Calculated properties

1. amorphous In-Zn oxide (In:Zn = 1:2), O atom (bonded to 4 Zn; 3.99 Å from the defect) at an O vacancy holding one H (charge +1; as H on metal; the missing O was bonded to 3 Zn; nearest metals Zn at 1.7 Å, Zn at 1.8 Å, Zn at 2.7 Å, Zn at 2.9 Å and Zn at 3.2 Å): r²SCAN (remark: not checked against measurements; a learned potential made the glass; without the cell's charged background, about 0.2 eV higher per unit of positive charge; with the core hole its sign may differ) initial-state oxygen 1s core-electron binding energy minus its mean value in the film without defects -0.10 eV, initial-state O 1s core-level shift (CLS) from the same atom's binding energy in the pristine structure -0.15 eV
2. GaN (gallium(III) nitride), Fe–Li defect pair (Fe_{Ga}–Liᵢ), charge 0, spin 2, about Cs symmetry, nucleus: Ga with 4 N at 1.92 to 1.95 Å, 3.01 Å from the atom with the most spin: PBEsol on HSE06 geometries (remark: the isotropic part lacks core polarization) A_iso(⁶⁹Ga) 11.2 MHz, ⁶⁹Ga anisotropic hyperfine parameter b (A∥ = a + 2b) 0.91 MHz
3. a shorted capacitor of wurtzite Al0.86B0.14N (0001) between Pt(111) electrodes, 8 cation planes thick, ordered alloy with zigzag chains of the rarer cation, fcc Pt strained to fit the film, abrupt single-domain model, at the interface that the polarization points away from: r2SCAN+rVV10 (remark: not checked against measurements; an electrode reconstructed) interplanar distance from the film's interfacial cation layer to the nearest electrode plane 2.63 Å, out-of-plane buckling of the electrode's atomic layer adjacent to the film 0.52 Å, Q_Bader/A of the electrode's nearer half 1.22 e/nm², mean Bader charge on the outermost nitrogen atoms of the film -1.93 e, largest outward offset of the film's N from its terminal cation layer 0.58 Å
4. *CH₂CH → *CH₂C + *H over Rh(100): rev-vdW-DF2 (remark: this method missed its lab check) intrinsic activation energy of the surface step, from the adsorbed reactant 0.43 eV
5. amorphous In-Ga-Zn-O (In:Ga:Zn = 2:3:1), O atom (bonded to 2 Ga and 1 Zn; 2.82 Å from the defect) at an O vacancy (charge 0; the missing O was bonded to 1 In and 2 Ga; nearest metals Ga at 1.6 Å, In at 1.7 Å, Ga at 2.8 Å, Ga at 3.2 Å and Ga at 3.6 Å): HSE06 on r2SCAN geometries (remark: such values missed their lab check; a learned potential made the glass; includes a lasting rearrangement of the glass) ¹⁷O quadrupolar coupling constant C_Q 5.08 MHz
6. amorphous oxide of In and Ga in the atomic ratio 3:1, O atom (bonded to 3 In and 1 Ga at 1.86 to 2.39 Å), pristine, quenched model 7: r2SCAN with semicore states (remark: such values missed their lab check; a learned potential made the glass) ¹⁷O quadrupolar coupling constant C_Q -4.01 MHz
7. bare rutile SnO₂(110), ordered monolayer of the carboxylic acid C19H38O2 (R-COOH → RCOO* + H*, R = octadecyl, H* on a surface anion), 2.33 molecules per square nanometre, with 1 in the computational cell: rev-vdW-DF2 (remark: this kind of calculation missed its lab check; sensitive to the slab's thickness) z_max(molecules) − z_max(uncoated surface), excluding H atoms 11.4 Å
8. Zn₃MgSe₄ (space group P4̄3m, cubic), Sc-for-Mg substitution, chemically ordered alloy: r²SCAN scandium Bader net charge at a total defect charge of +1 1.80 e